DFT results

Compound  System  Theory  Remark  Minimum He ion energy needed to transfer the threshold recoil energy [eV]  Minimum Ne ion energy needed to transfer the threshold recoil energy [eV]  Minimum Ar ion energy needed to transfer the threshold recoil energy [eV]  Minimum Kr ion energy needed to transfer the threshold recoil energy [eV]  Minimum Xe ion energy needed to transfer the threshold recoil energy [eV]  min. e-beam energy for threshold recoil [keV]
HBr/Si(100) at a coverage of 6.8 HBr per nm² (starting from the clean p(2×2) buckled-dimer surface)  recoil ejection of H from the surface, momentum imparted along the outward normal to H lying 1.61 Å below the uppermost atom and held to the surface by 1 H-Si bond, 1.18 nm² surface cell at 0 K  r2SCAN molecular dynamics  this method missed its lab check on differences between elements' cohesive energies; from the kinematics of one elastic head-on hit from behind, so not a sputtering threshold  6.15  21.8  41.1  84.1  131  1.81
HfO₂(1̄11) (monoclinic), bare then modified, O ⟶ 2 Br at 3.1 nm⁻²  recoil ejection of Hf from the surface, out-of-plane outward kick to Hf, surface bonds 5 Hf-O and 2 Hf-Br, 2.43 Å below the highest atom, 1.31 nm² cell, T 0 K  r2SCAN molecular dynamics  not checked against measurements; may be off, as the trajectory didn't conserve energy well; it passes close to another atom; from the kinematics of one elastic head-on hit from behind, so not a sputtering threshold  203  47.8  29.2  20.1  17.9  797